Computed values

Al2ScBC2O2 (space group P-3m1, #164) was studied in r2SCAN, where its ε_inf equals 4.63, its lowest optic-mode frequency ω_opt,min equals 128 1/cm, its highest zone-centre vibrational frequency including the LO shift equals 1670 1/cm, its greatest of the three principal refractive indices equals 2.21 and its maximum principal-axis Born charge Z* for Sc equals 4.21 e.

Within r2SCAN, TiTlRbO3 (space group Cmcm, #63) is found to have an ε_inf of 3.84, a wavenumber of the lowest optical phonon at the Γ point of 43 1/cm and a highest zone-centre vibrational frequency including the LO shift of 842 1/cm.